Crystal	Space group	System	Functional	Remark	Result	experimental value
Kr	Fm-3m	-	r2SCAN	-	onset of strong absorption (10 per μm) 8.687 eV; reflectance at 589 nm 2.524 %; refractive index at 589 nm 1.378; extinction coefficient at 589 nm 0.000; refractive index at 193 nm 1.474; extinction coefficient at 193 nm 0.000	Kr (solid, Fm-3m): refractive index = 1.367 (at 589 nm, 67 K)
ordered Mg₀.₂₅Cd₀.₇₅Se₀.₂₅Te₀.₇₅	P3m1, no. 156	(0001) plane strained biaxially by -1.2%	HSE06	-	onset of strong absorption (10 per μm) 3.214 eV; reflectance at 589 nm 20.03 %; refractive index at 589 nm 2.615; extinction coefficient at 589 nm 0.105; refractive index at 193 nm 2.107; extinction coefficient at 193 nm 2.198	-
ordered Ga₀.₆Al₀.₄P₀.₈Sb₀.₂	R3m, no. 160	(112̄0) plane strained biaxially by -0.75%	HSE06	-	onset of strong absorption (10 per μm) 3.011 eV; reflectance at 589 nm 28.46 %; refractive index at 589 nm 3.287; extinction coefficient at 589 nm 0.019; refractive index at 193 nm 1.813; extinction coefficient at 193 nm 2.973	-
ordered PbSe₀.₅Te₀.₅	Cm, no. 8	-	r²SCAN+rVV10	-	onset of strong absorption (10 per μm) 1.549 eV; reflectance at 589 nm 53.60 %; refractive index at 589 nm 5.455; extinction coefficient at 589 nm 2.315; refractive index at 193 nm 0.758; extinction coefficient at 193 nm 1.759	-
CdO	R3m, no. 160	-	HSE06	doubtful: the result may have an error that comes from the set-up or the analysis	onset of strong absorption (10 per μm) 1.615 eV; reflectance at 589 nm 16.05 %; refractive index at 589 nm 2.101; extinction coefficient at 589 nm 0.627	CdO (monteponite (halite type), Fm-3m): refractive index = 2.49 (at 589 nm)
double perovskite Sr₂AlTaO₆	Fm3̄m, no. 225	+2% uniaxial deformation along [110], cell otherwise fixed	TASK	-	onset of strong absorption (10 per μm) 5.401 eV; reflectance at 589 nm 10.40 %; refractive index at 589 nm 1.952; extinction coefficient at 589 nm 0.000; refractive index at 193 nm 1.819; extinction coefficient at 193 nm 1.375	-
Mg₂Pb₅S₅Se₂	Cm, no. 8	-	HSE06	-	onset of strong absorption (10 per μm) 2.502 eV; reflectance at 589 nm 35.21 %; refractive index at 589 nm 3.914; extinction coefficient at 589 nm 0.130; refractive index at 193 nm 1.174; extinction coefficient at 193 nm 1.737	-
AgS₂TaO₇	Cmcm, no. 63	-	vdW-DF2	-	onset of strong absorption (10 per μm) 3.896 eV; reflectance at 589 nm 13.95 %; refractive index at 589 nm 2.192; extinction coefficient at 589 nm 0.000; refractive index at 193 nm 1.886; extinction coefficient at 193 nm 1.140	-
Ge-III	-	(100) plane strained biaxially by +1.5%	LDA	-	onset of strong absorption (10 per μm) 0.993 eV; reflectance at 589 nm 65.09 %; refractive index at 589 nm 5.739; extinction coefficient at 589 nm 4.510; refractive index at 193 nm 0.764; extinction coefficient at 193 nm 2.495	unstrained Ge (Fd-3m): refractive index = 4 (rounded)
SeO2	P42/mbc	-3.6% uniaxial strain along [100]	HSE06+D3(BJ)	-	onset of strong absorption (10 per μm) 5.419 eV; reflectance at 589 nm 11.50 %; refractive index at 589 nm 2.026; extinction coefficient at 589 nm 0.000; refractive index at 193 nm 2.762; extinction coefficient at 193 nm 1.158	unstrained SeO2 (P42/mbc): refractive index = 1.76 (at 589 nm)
MgGeS₃	Pnma, no. 62	-	PBEsol	-	onset of strong absorption (10 per μm) 1.201 eV; reflectance at 589 nm 39.62 %; refractive index at 589 nm 3.308; extinction coefficient at 589 nm 1.831; refractive index at 193 nm 2.080; extinction coefficient at 193 nm 2.284	-
CaTi₂O₅	P1̄, no. 2	lattice fixed to that of CaGe₂O₅	PBEsol	-	onset of strong absorption (10 per μm) 3.417 eV; reflectance at 589 nm 18.82 %; refractive index at 589 nm 2.532; extinction coefficient at 589 nm 0.000; refractive index at 193 nm 2.088; extinction coefficient at 193 nm 1.365	-
orthorhombic GeS	Pnma, no. 62	sheared by +5.4% between the [010] and [001] axes	r2SCAN	-	onset of strong absorption (10 per μm) 2.136 eV; reflectance at 589 nm 39.05 %; refractive index at 589 nm 4.294; refractive index at 193 nm 1.605; extinction coefficient at 193 nm 2.749	unstrained GeS (Pnma): refractive index = 3.267 (at 589 nm)
CsCaSbCl₆	P312, no. 149	(0001) plane strained biaxially by -0.5%	DD-r²SCANH	-	onset of strong absorption (10 per μm) 5.997 eV; reflectance at 589 nm 6.471 %; refractive index at 589 nm 1.682; extinction coefficient at 589 nm 0.000; refractive index at 193 nm 1.841; extinction coefficient at 193 nm 2.001	-
NaLiGeTeO6	R3	-	DD-PBE0	-	onset of strong absorption (10 per μm) 7.324 eV; reflectance at 589 nm 6.407 %; refractive index at 589 nm 1.678; extinction coefficient at 589 nm 0.000; refractive index at 193 nm 1.891; extinction coefficient at 193 nm 0.000	-
PbAg₂GeO₄	I222, no. 23	-	r2SCAN	-	onset of strong absorption (10 per μm) 2.549 eV; reflectance at 589 nm 20.66 %; refractive index at 589 nm 2.633; extinction coefficient at 589 nm 0.278; refractive index at 193 nm 1.502; extinction coefficient at 193 nm 1.140	-